GGA-PBEsol gives the (100) surface of Ga7Al3 (C2/m) (7.4 Å film) a mean distance to the closest neighbouring atom of 2.792 angstrom, an extent of the slab's atomic coordinates along the surface normal of 5.814 angstrom and a minimum interatomic distance of 2.747 angstrom.
r²SCAN gives the (100) surface of SbTeSe (C2/m) (18.8 Å film) a mean distance to the closest neighbouring atom of 2.709 angstrom, an extent of the slab's atomic coordinates along the surface normal of 16.45 angstrom and a minimum interatomic distance of 2.579 angstrom.
r²SCAN predicts that the (10-10) surface plane of TaMo2N3 (P-31m) (film thickness 8.6 Å) has a mean distance to the closest neighbouring atom of 2.097 angstrom, an extent of the slab's atomic coordinates along the surface normal of 7.020 angstrom and a minimum interatomic distance of 2.031 angstrom.
HSE gives the (11-20) surface plane of Ca2MgS3 (P-3m1) (film thickness 9.7 Å) a mean distance to the closest neighbouring atom of 2.643 angstrom, an extent of the slab's atomic coordinates along the surface normal of 8.092 angstrom and a minimum interatomic distance of 2.449 angstrom.
r²SCAN+rVV10 predicts that a sheet of MnTe2S6 (C2/m) (2 layers) has a mean distance to the closest neighbouring atom of 2.430 angstrom, a geometric thickness (center to center of the outermost atoms) of 8.855 angstrom and a mean interlayer distance of 5.831 angstrom.
r²SCAN gives the (11-20) surface plane of Au3In3Sb (R-3) (film thickness 8.3 Å) a mean distance to the closest neighbouring atom of 2.748 angstrom, an extent of the slab's atomic coordinates along the surface normal of 6.460 angstrom and a minimum interatomic distance of 2.703 angstrom.
r²SCAN predicts that the (001) surface plane of gallium monoxide (P41212) (film thickness 9.0 Å) has a mean distance to the closest neighbouring atom of 1.827 angstrom, an extent of the slab's atomic coordinates along the surface normal of 8.465 angstrom and a minimum interatomic distance of 1.773 angstrom.
HSE predicts that the (100) surface plane of SrLa2S2F4 (I4/mmm) (film thickness 4.0 Å) has a mean distance to the closest neighbouring atom of 2.519 angstrom, an extent of the slab's atomic coordinates along the surface normal of 4.340 angstrom and a minimum interatomic distance of 2.434 angstrom.
r²SCAN gives the (110) surface plane of TiPd (P4/mmm) (film thickness 21.7 Å) a mean distance to the closest neighbouring atom of 2.755 angstrom, an extent of the slab's atomic coordinates along the surface normal of 20.01 angstrom and a minimum interatomic distance of 2.694 angstrom.
HSE predicts that the (10-10) surface plane of NaGeP (P63mc) (film thickness 12.5 Å) has a mean distance to the closest neighbouring atom of 2.519 angstrom, an extent of the slab's atomic coordinates along the surface normal of 12.59 angstrom and a minimum interatomic distance of 2.333 angstrom.
r²SCAN gives the (11-20) surface plane of Sr2FeAuO6 (R-3) (film thickness 5.6 Å) (remark: not the ground state) a mean distance to the closest neighbouring atom of 1.943 angstrom, an extent of the slab's atomic coordinates along the surface normal of 5.013 angstrom and a minimum interatomic distance of 1.704 angstrom.
r²SCAN+D3(BJ) gives a 2D sheet of TaWMoSe6 (Cm) (2 monolayers) a mean distance to the closest neighbouring atom of 2.538 angstrom, a geometric thickness (center to center of the outermost atoms) of 9.768 angstrom and a mean interlayer distance of 6.406 angstrom.
r²SCAN gives the (110) surface plane of Zr3Co2Cu (P4/mmm) (film thickness 9.0 Å) a mean distance to the closest neighbouring atom of 2.563 angstrom, an extent of the slab's atomic coordinates along the surface normal of 6.990 angstrom and a minimum interatomic distance of 2.499 angstrom.
r²SCAN predicts that the (110) surface of YAg2Al (Fm-3m) (4.8 Å film) has a mean distance to the closest neighbouring atom of 2.787 angstrom, an extent of the slab's atomic coordinates along the surface normal of 2.770 angstrom and a minimum interatomic distance of 2.739 angstrom.
HSE predicts that the (010) surface plane of Pb5S2SeTe2 (C2/m) (film thickness 6.5 Å) has a mean distance to the closest neighbouring atom of 2.828 angstrom, an extent of the slab's atomic coordinates along the surface normal of 4.735 angstrom and a minimum interatomic distance of 2.710 angstrom.
r²SCAN predicts that the (10-11) surface plane of NbAu4 (R-3m) (film thickness 10.0 Å) has a mean distance to the closest neighbouring atom of 2.794 angstrom, an extent of the slab's atomic coordinates along the surface normal of 9.764 angstrom and a minimum interatomic distance of 2.719 angstrom.